The (110) surface plane of intermetallic Ta4Rh5In in #123 (8.1 Å thick film) was studied in HSE06 (remark: doubtful: it includes the strain energy of another functional's geometry), where its surface energy σ equals 2.5 J/m2.
The (100) surface of Ca5LaN4 in C2/m (22.7 Å film) was studied in LDA, where its surface energy σ equals 0.7 J/m2.
The (100) surface plane of intermetallic WAl in #129 (13.0 Å thick film) was studied in PBEsol, where its surface energy σ equals 2.9 J/m2.
The (110) surface plane of calcium titanium oxide (Ca2Ti3O8) in #12 (5.2 Å thick film) was studied in rigid-ion Morse (force field), where its surface energy σ equals 1.2 J/m2.